{"formula": "gaseous Ta(OEt)4", "case": "name: tetraethoxotantalum", "xc": "ωB97X-D3(BJ)", "shortest Ta–O bond length (central atom to ligand) [Å]": 1.899, "largest Ta–O separation between centre and ligand [Å]": 1.915, "smallest O–Ta–O bond angle [deg]": 92, "maximum O-Ta-O angle [deg]": 146}
{"formula": "clean RuAl(110)", "case": "C atom (in CH3; bonded to 3 H, and to 2 Ru of the surface) of reacted AlMe2(OiPr) (split into C4H10AlO (on Al and Ru) and CH3 (on Ru)), surface coverage 1.00 nm⁻²", "xc": "r2SCAN ΔSCF on r2SCAN+rVV10 geometries", "remark": "its lab check passed, but had no case like this; other products may be lower", "Fermi-referenced C 1s XPS binding energy calibrated to a single measured peak [eV]": 283.90}
{"formula": "gaseous CH3C(CH3)NCCH", "xc": "PBE0-D3(BJ)", "μ_D [D]": 2.85, "energy of the highest occupied molecular orbital (HOMO) [eV]": -6.79, "computed HOMO–LUMO separation [eV]": 5.69, "zero-point correction [kJ mol⁻¹]": 276.2, "S° at 298 K [J/(mol K)]": 343}
{"formula": "free-standing (110) film of 7 cation layers cut from zinc blende (F-43m) AlN", "case": "Miller indices referred to a 4.4 × 4.4 × 4.4 Å cell, clean surface", "xc": "r2SCAN+rVV10", "remark": "the same calculation in HSE06 missed its lab check; the k-mesh can miss a band edge", "average bulk-referenced IP of the two surfaces [eV]": 6.48}
{"formula": "rhombohedral BaTiO3", "sg": "R3m", "case": "Ge on Ti's site, in the growth that favours it most, with chemical potentials relative to the elements of 0 eV for Ge and -4.55 eV for Ti", "xc": "r2SCAN with HSE06 band edges", "remark": "not checked against measurements", "energy of formation for net charge +2 with the electron chemical potential at the VBM [eV]": 0.07, "energy of formation for net charge 0 with the electron chemical potential at the VBM [eV]": 0.80, "ΔH_f (E_F = E_VBM + E_g/2) [eV]": 0.80}
{"formula": "Ir(111) slab with a p(2×2) array of O adatoms in threefold fcc positions (¼ monolayer)", "case": "N atom (bonded to 2 C and Ta; N-C 1.40 to 1.46 Å, N-Ta 2.07 Å; one of 3 alike) of intact adsorbed Ta(NMe2)5, surface coverage 0.98 nm⁻²", "xc": "RPBE ΔSCF on r2SCAN+rVV10 geometries", "remark": "its lab check passed, but had no case like this; at best metastable, as a reacted form is lower", "Fermi-referenced N 1s XPS binding energy calibrated to a single measured peak [eV]": 397.77}
{"formula": "2H-MoS2", "case": "(Va(S) + Va(S)) complex, 2H polytype, at the measured lattice, charge 0, atom: Mo with 4 S at 2.39 Å and 2 Mo at 2.85 Å, 2.3 Å from the defect", "xc": "HSE06 ΔSCF on r2SCAN geometries", "remark": "such values missed their lab check, which had only other elements", "Mo 3d BE shift vs. pristine crystal [eV]": -0.10}
{"formula": "a-Si3N4 with 4.3 NH2/nm² and 4.3 NH/nm²", "case": "bis(ethylbenzene)molybdenum adsorbed on a full inhibitor layer of acetic acid (bound by AcOH + NH2* → C2H3O2* + NH3; 4.3 per nm²), less one molecule per cell,, slab cell with a surface area of 1.16 nm²", "xc": "transition-state theory on r2SCAN+rVV10", "remark": "not checked against measurements; one patch of a glass that a learned potential made; the slab has a lower form; with estimated vibrations", "activation energy of non-dissociative desorption at 250 °C (Arrhenius) [eV]": 0.96, "log₁₀ of the Arrhenius prefactor for desorption of the intact molecule, in s⁻¹, at 250 °C": 18.4, "log10 of the first-order rate constant for molecular desorption in s⁻¹ at 150 °C": 7.0, "log10 of the first-order rate constant for molecular desorption in s⁻¹ at 250 °C": 9.2, "log10 of the first-order rate constant for molecular desorption in s⁻¹ at 350 °C": 10.7}
{"formula": "amorphous InGaZnO4 surface bearing 6.9 OH groups per nm²", "case": "reaction O-Sn(iPr)(NMe2)2* + H2O → O-Sn(iPr)(NMe2)(OH)* + HNMe2 (co-reactant's ligand exchange; following O-H* + Sn(iPr)(NMe2)3 → O-Sn(iPr)(NMe2)2* + HNMe2; the grafted Sn is bonded to two O of the surface), lateral cell area of 1.16 nm²", "xc": "HSE06-D3(BJ)//r2SCAN+rVV10", "remark": "r2SCAN+rVV10 missed its lab check on barriers; one patch of a glass that a learned potential made", "energy barrier measured from the adsorbed state [eV]": 0.86, "relative energy of the transition state (zero = separated reactants) [eV]": 0.00, "reverse barrier height with respect to the products in their adsorbed state [eV]": 0.50}
{"formula": "amorphous SiBCN with 8% H (modelled as Si28B24N54C8H10)", "case": "one Kr atom, at one cell's bottleneck, in a ring of 3 Si, 4 B, 1 C and 6 N atoms, centred 1.44 Å from the nearest atom of the undisturbed glass, closest contact Kr to H 2.46 Å", "xc": "rev-vdW-DF2 on r2SCAN+rVV10 geometries", "remark": "not checked against measurements; the glass is a bond-switching model; bonds of the glass change", "E_TS − E_gas for permeation (TS: highest point of the easiest path through the glass, gas: free-gas reference state) [eV]": 3.41, "bottleneck energy of the easiest diffusion path through the glass, relative to the most stable site [eV]": 3.85}
{"formula": "amorphous In2O3", "case": "O atom (bonded to 3 In at 2.08 to 2.30 Å), undefected host, quenched structure no. 3", "xc": "r2SCAN with semicore states", "remark": "such values missed their lab check; a learned potential made the glass; the sign means little, as η is near 1", "C_Q(¹⁷O) [MHz]": 5.86}
{"formula": "Bi at the Cu Σ3 (112)[1-10] symmetric tilt GB (fcc)", "case": "substituted for Cu where the boundary is most open, one solute atom per 0.63 nm² of grain boundary", "xc": "r2SCAN", "remark": "this method missed its lab check", "segregation energy from substitutional solution in bulk copper (negative when the solute is bound) [eV]": -0.58}
{"formula": "SrTiO3 (perovskite, 8 f.u. cell, 6 Hf in place of Ti)", "case": "monodomain at 0 K and constant strain, one unstressed quasi-random configuration, SG P21, pseudocubic lattice parameters a ≤ b ≤ c", "xc": "r2SCAN+rVV10 with PBEsol's Born charges and ε∞", "remark": "this method missed its lab check; the cell is polar, so this may be a frozen ferroelectric's response; omits the quantum motion that keeps real SrTiO3 non-polar", "lowest principal static k-value": 29.8, "intermediate principal static dielectric constant": 35.5, "static dielectric constant ε_s (largest principal component)": 46.9}
{"formula": "amorphous In-Ga-Zn-O (In:Ga:Zn = 2:1:2)", "case": "O atom (of a hydroxyl; neighbours Zn at 2.09 Å (which has 4 O), In at 2.19 Å (6 O), In at 2.20 Å (6 O); H at 0.998 Å; 1.0 Å from the defect) at interstitial H (charge +1; as a hydroxyl; nearest metals In at 2.6 Å, Zn at 2.7 Å, In at 2.7 Å, In at 2.7 Å and In at 2.8 Å), broadened by 1 eV, energy scale aligned to the experimental peak of ZnO", "xc": "r2SCAN with a full core hole", "remark": "such values missed their lab check; a learned potential made the glass", "oxygen K-edge XAS onset (0.25 Mb cross-section threshold) [eV]": 533.20, "absorption-weighted mean photon energy ⟨E⟩ at the O K edge from 528 to 548 eV [eV]": 539.47, "O K-edge XANES peak energy (peak 1 of 2) [eV]": 535.2, "O K-edge absorption peak energy (2nd of 2 peaks) [eV]": 539.2}
{"formula": "zinc-blende SiGe", "sg": "F-43m", "case": "interstitial H next to interstitial O, an ordered alloy, charge +1, atom: Ge with 1 O at 1.94 Å and 3 Si at 2.36 to 2.39 Å, 1.9 Å from the defect", "xc": "r2SCAN ΔSCF", "remark": "such values missed their lab check; one k-point can split like atoms by about 0.3 eV", "initial-state component of the germanium 2p XPS chemical shift, referenced to the defect-free host [eV]": 0.90, "final-state relaxation contribution to the Ge 2p BE shift from the perfect-lattice value [eV]": 0.14}
{"formula": "2H-WSe2", "sg": "P63/mmc, #194", "case": "Pb(W) center", "xc": "r2SCAN+rVV10 with HSE06 band edges", "0–0 transition energy for electron capture starting from charge state 0 [eV]": 0.90, "Franck–Condon relaxation energy on electron trapping by the 0 charge state [eV]": 0.06, "emission bandwidth at 300 K for electron capture by a center of charge 0 [eV]": 0.13}
{"formula": "the aqueous cleavage of the Si-C bond of Si(OH)F2-CH3 (a cluster model of a low-k organosilicate) by water", "case": "3 further explicit waters, in pure water, associative path", "xc": "PBE0-D3(BJ)/SMD//B3LYP-D4", "remark": "this method missed its lab check; the change with temperature is unreliable", "base-10 logarithm of the per-bond Eyring rate (s⁻¹) in neat water at 80 °C": -12.2, "base-10 logarithm of the per-bond Eyring rate (s⁻¹) in neat water at 160 °C": -9.1}
{"formula": "polar o-ZrO2 with 12.5% of the cations replaced by Al, placed by filling adjacent cation planes normal to its b axis in turn, and 3.12% of the O sites vacant for compensation", "case": "Zr28Al4O62 supercell, zero stress", "xc": "r2SCAN+rVV10", "remark": "the polar phase is strongly distorted", "density [g/cc]": 5.713, "effective polar phonon wavenumber [cm-1]": 246}
{"formula": "Al at the Σ5 (310)[001] symmetric tilt boundary in body-centred cubic Mo", "case": "GB solute coverage = 1.27 atoms nm⁻²", "xc": "r2SCAN", "remark": "this method missed its lab check", "segregation energy at the most favorable segregation site, referenced to the lowest-energy bulk Mo site (negative means segregation is favorable) [eV]": -0.14}
{"formula": "interstitial Na atom in sp²-bonded a-BN", "case": "charge +1, Fermi level at the gap centre, ⟨lowest-energy site⟩ averaged over the simulation cells", "xc": "r2SCAN+rVV10 on r2SCAN geometries", "remark": "not checked against measurements; the glass is a bond-switching model; the glass settled further in some cells", "solution energy referenced to bulk Na [eV]": -1.53, "formation energy with μ_Na set to the energy of an isolated Na atom [eV]": -2.66}
{"formula": "a-HfO2 with an OH site density of 6.7 sites/nm²", "case": "reaction C4H10O3P* + H* → C4H10 + HO3P* at a full inhibitor layer of butylphosphonic acid (bound by BuPO3H2 + OH* → PC4H10O3* + H2O; 3.3 per nm²), slab cell with a surface area of 1.19 nm²", "xc": "transition-state theory on r2SCAN+rVV10", "remark": "this method missed its lab check on layers' densities and losses; one patch of a glass that a learned potential made; other bonds change too; with estimated vibrations", "log10(A/s⁻¹) for the forward reaction at 250 °C": 13.8, "250 °C rate constant in the forward direction, as log10(k/s⁻¹)": -20.1}
{"formula": "dehydrated a-SiO2 (1.4 free OH nm⁻², strained and exposed Si)", "case": "reaction GeH4 → GeH3* + H* (opening one of the surface's Si-O bonds), slab cell with a surface area of 1.45 nm²", "xc": "rev-vdW-DF2//r2SCAN+rVV10", "remark": "r2SCAN+rVV10 missed its lab check on barriers; one patch of a glass that a learned potential made; the slab has a lower form", "reaction barrier from the adsorbed state [eV]": 0.55, "ΔE_TS (vs. separated reactants) [eV]": 0.27}
{"formula": "C_O defect near the interface between amorphous Al2O3 and the amorphous InGaZnO4 beneath it", "case": "1.2 Å from interface 1 on the amorphous InGaZnO4 side", "xc": "HSE06", "remark": "one site in one model; one charge is only metastable; includes a wider rearrangement of the stack; its depth differs with its charge; this method missed its lab check", "E_t − E_v (0/-1), a-InGaZnO4 [eV]": 4.31, "E_t − E_v (0/-2), a-InGaZnO4 [eV]": 4.02}
{"formula": "a-Ta2O5 with an OH site density of 4.7 sites/nm²", "case": "reaction O-H* + HfCl4 → O-HfCl3* + HCl at a full inhibitor layer of acetylacetone (enol) (bound by Hacac + OH* → C5H7O2* + H2O; 3.1 per nm²), less one molecule per cell,, slab cell with a surface area of 1.27 nm²", "xc": "rev-vdW-DF2//r2SCAN+rVV10", "remark": "not checked against measurements; from a constrained structure, not a true saddle; one patch of a glass that a learned potential made; the slab has a lower form", "ΔE_TS (vs. separated reactants) [eV]": -1.52, "reaction barrier from the adsorbed state [eV]": 0.72, "ΔE_TS, inhibited minus uninhibited surface, each at its best site [eV]": -0.39}
{"formula": "AlI2 adsorbed on Al-terminated Al3Ti(110)", "xc": "RPBE//rev-vdW-DF2", "remark": "the same calculation in rev-vdW-DF2 missed its lab check", "formation energy referenced to solid Al and gas-phase HI and H2 [eV]": -2.91}
{"formula": "reaction 1/2 [RhCl(PF3)2]2(g) + 1/6 SiH4(g) → Rh(s) + 2 PF3(g) + 1/6 SiCl2(g) + 2/3 HCl(g)", "xc": "RPBE//rev-vdW-DF2", "remark": "this method missed its lab check, putting depositions too far uphill", "reaction energy (electronic) [eV]": 0.89, "Gibbs reaction energy at 200 °C, all gases at 1 bar each [eV]": -0.90, "Gibbs reaction energy at 300 °C, all gases at 1 bar each [eV]": -1.24, "Gibbs reaction energy at 400 °C, all gases at 1 bar each [eV]": -1.57}
{"formula": "bare Ru(0001) surface", "case": "C atom (bonded to 3 H and C) of intact adsorbed EtI, surface coverage 0.99 nm⁻²", "xc": "PBEsol ΔSCF on r2SCAN+rVV10 geometries", "remark": "not checked against measurements; at best metastable, as a reacted form is lower", "core-level C 1s binding-energy shift (relative to C bonded to 3 H and C in gaseous EtI, after adding the adsorbate-free surface's work function) [eV]": -1.20}
{"formula": "P-doped silica glass (PSG, atomic P/Si = 1/8, Si32P4O74 supercell)", "case": "one triplet O2 molecule, at the bottleneck of a single glass model, ring made of 9 Si, 1 P and 10 O, centered 2.06 Å from the nearest atom of the undeformed glass, closest gas–glass pair O–O at 2.51 Å", "xc": "PBE0-D3(BJ) on r2SCAN+rVV10 geometries", "remark": "not checked against measurements; the glass is a bond-switching model; the search can miss sites where the gas takes an electron or reacts", "E_TS − E_gas for permeation (TS: highest point of the easiest path through the glass, gas: free-gas reference state) [eV]": 0.72, "bottleneck energy of the easiest diffusion path through the glass, relative to the most stable site [eV]": 0.85}
{"formula": "intermetallic ZrAl", "sg": "Cmcm, #63", "case": "Va(Al) center", "xc": "PBEsol + dilute-defect thermodynamics", "remark": "not checked against measurements; it's magnetic in only some functionals", "effective defect formation energy in the stoichiometric compound at low temperature [eV]": 2.19}
{"formula": "O vacancy near the a-Al2O3/ZnO(11-20) interface", "case": "2.1 Å into the amorphous Al2O3 from interface 1, total charge +1, reaction: H in the O vacancy → the vacancy + H on a nearby anion", "xc": "r2SCAN + transition-state theory with a kT/h prefactor", "remark": "one path at one site in one model; not checked against measurements", "lg(k_f/s⁻¹), ZPE-corrected, at 125 °C": -20.1, "lg(k_f/s⁻¹), ZPE-corrected, at 400 °C": -6.4}
{"formula": "V_O near the SiO2/4H-SiC interface, polar (0001) and (000-1) faces", "case": "4.0 Å into a-SiO2 from interface 1, SiO2/4H-SiC(0001) (Si face), 2 Si neighbors", "xc": "TASK", "remark": "one site in one model; one charge is only metastable; a nearby site is lower; a lower state of another sort isn't counted; the same calculation in HSE06 missed its lab check", "position of the +2/+1 charge transition level relative to the valence-band maximum of 4H-SiC [eV]": -0.49, "position of the +2/0 charge transition level relative to the valence-band maximum of 4H-SiC [eV]": -0.66}
{"formula": "an O vacancy holding one H in amorphous In-Ga oxide (In:Ga = 3:1)", "case": "mean over sites", "xc": "r2SCAN + transition-state theory", "remark": "a learned potential made the glass; not checked against measurements; in r2SCAN it would probably ionise first at some sites", "log10 rate constant (s⁻¹) at 100 °C for transfer of H from metal to oxygen forming OH, lowest-barrier path, charge state +1": -1.0, "log10 rate constant (s⁻¹) at 250 °C for transfer of H from metal to oxygen forming OH, lowest-barrier path, charge state +1": 3.0, "log10 rate constant (s⁻¹) at 400 °C for transfer of H from metal to oxygen forming OH, lowest-barrier path, charge state +1": 5.3}